First-principles data

formula & case & theory & remark & result \\
\hline
the reaction Mo(CH2CHCH2)Cp(CO)2* → Mo(cyclo[CCHCHCHCH])(CH2CHCH2)(CO)2* + H* on Mo(110) precovered with 2.9 CH2CHCH2 per nm² & 1.75 nm² cell & harmonic transition-state theory on optB88-vdW//rev-vdW-DF2 & the same calculation in rev-vdW-DF2 missed its lab check on clean surfaces' barriers; the layer rearranges into a higher form than its reference, and a lower one may exist; an adsorbed state may be short-lived; the search may have missed a lower arrangement of the layer; may be too fast, as any rise to the separated fragments isn't counted & log10(kf/s⁻¹) at 200 °C 1.9; log10(kf/s⁻¹) at 300 °C 3.6; log10(kf/s⁻¹) at 400 °C 4.9 \\
elementary step CH3C(CH)NH* + * → CH3C(CH)N* + H* on CoSi2(111) with Si termination & - & harmonic transition-state theory on r2SCAN+rVV10//rev-vdW-DF2 & the same calculation in rev-vdW-DF2 missed its lab check on barriers & log10(kf/s⁻¹) at 200 °C 1.9; log10(kf/s⁻¹) at 300 °C 3.8; log10(kf/s⁻¹) at 400 °C 5.2; log10 of the reverse reaction rate per site in s⁻¹ at unit coverages and 300 °C 5.0 \\
the reaction CNH2* → CNH* + H* on Al/Ni-terminated NiAl(110) & - & harmonic transition-state theory on optB88-vdW//rev-vdW-DF2 & the same calculation in rev-vdW-DF2 missed its lab check on barriers & log10(kf/s⁻¹) at 200 °C 0.7; log10(kf/s⁻¹) at 300 °C 2.7; log10(kf/s⁻¹) at 400 °C 4.2; log10 of the reverse reaction rate per site in s⁻¹ at unit coverages and 300 °C 0.9 \\
the reaction CH3C(CH2)CHC(CH2)CH2* → CH3C(CH)CHC(CH2)CH2* + H* on Ru(10-15) & - & harmonic transition-state theory on rev-vdW-DF2 & this method missed its lab check on barriers & log10(kf/s⁻¹) at 200 °C 6.6; log10(kf/s⁻¹) at 300 °C 7.8; log10(kf/s⁻¹) at 400 °C 8.7; log10 of the reverse reaction rate per site in s⁻¹ at unit coverages and 300 °C 8.2 \\